Calculated properties

Within HSE, the Mg_Ga–Mn_Ga center in wurtzite GaN (charge 0, spin 3/2, about Cs symmetry, nucleus: Ga with 4 N at 1.90 to 2.01 Å, 3.23 Å from the atom with the most spin, mean of 2 alike) is found to have a ⁶⁹Ga quadrupolar coupling constant CQ of 18.8 MHz, an asymmetry of the EFG tensor of 0.74, a site spin magnetisation (Voronoi-cell integration) of 0.010 electrons, a site-projected net spin of s character (PAW sphere) of 0.004 electrons and a spin-up minus spin-down p occupation in the atom's PAW sphere of 0.007 electrons.